{"compound": "Zr2HfTiO8", "space_group": "P1", "method": "TPSS", "hole effective mass (harmonic mean over directions) [m0]": 2.866}
{"compound": "PbSe", "system": "2D slab, ε_biax = +2.4% in plane", "method": "optB88-vdW", "hole effective mass (harmonic mean over directions) [m0]": 0.175, "strain energy per atom [meV atom⁻¹]": 12.43, "mean normal membrane stress (tension positive) [N/m]": 1.572}
{"compound": "SnSi2CO8", "space_group": "P-4m2", "method": "SCAN", "remark": "doubtful", "hole effective mass (harmonic mean over directions) [m0]": 2.132}
{"compound": "In3ScO6", "space_group": "R3, #146", "system": "in the unit cell of In3GaO6", "method": "r2SCAN+rVV10", "remark": "doubtful", "hole effective mass (harmonic mean over directions) [m0]": 1.833}